Calculated properties

Crystal  Space group  System  Functional  Remark  ¹⁷O isotropic hyperfine coupling constant [MHz]  ¹⁷O anisotropic hfi parameter (A∥ − a)/2 [MHz]  ¹⁷O nuclear quadrupole coupling e²Qq/h [MHz]  Quadrupolar asymmetry parameter ηQ  N↑ − N↓ in the atom's Voronoi cell [electrons]  Site-projected net spin of s character (PAW sphere) [electrons]
monoclinic hafnium oxide  P2_1/c, no. 14  Ba on the Hf site complexed with Zr on the Hf site, charge -1, spin 1/2, about C1 symmetry, nucleus: O with 1 O at 2.04 Å and 4 Hf at 2.12 to 2.74 Å, with the most spin  HSE06  this charge is never the stable one  -85.8  -85.4  -7.48  0.12  0.519  0.014